Computed values

Task: estimate the rev-vdW-DF2 result for adsorbed CH3N(CH2)CH2 on Mo(110).
Answer: shortest bond from adsorbate C to surface Mo 2.29 Å, shortest bond from adsorbate N to surface Mo 2.15 Å and longest C-N bond length within the adsorbate 1.47 Å